Calculated properties

We ran PET-OMAD-S (machine-learned potential) on cubic Mo6PtRh (space group Pm-3, No. 200) (remark: without LO-TO splitting) and found that its highest Γ-point phonon frequency is 249 cm-1. We ran r2SCAN+D3(BJ) on Sb2S2Se (space group R-3m) and found that its lowest Γ-point phonon frequency excluding acoustic modes (imaginary reported as negative) is 54.06 cm-1.